## S diffusion along the coincidence interface of Cu(111) with O-terminated α-quartz SiO2(0001), matched at 4:1 surface cells, rotated by 0°, SiO2 strained by 2.8% and 2.8%
DFT (PBEsol) results
remark: the same calculation in r2SCAN missed its lab check; an idealized interface
migration barrier of the S_Cu–V_Cu complex in the [-101] direction: 1.33 eV
migration barrier of the S_Cu–V_Cu complex in the [1-21] direction: 1.33 eV

## S diffusion along the Σ27 (115)[1-10] symmetric tilt grain boundary in fcc Cu
DFT (PBEsol) results
remark: the same calculation in r2SCAN missed its lab check
migration barrier of the S_Cu–V_Cu complex in the [1-10] direction: 0.60 eV
migration barrier of the S_Cu–V_Cu complex in the [55-2] direction: 0.68 eV
diffusion barrier of the S interstitial or interstitialcy along [1-10]: 0.42 eV
diffusion barrier of the S interstitial or interstitialcy along [55-2]: 1.38 eV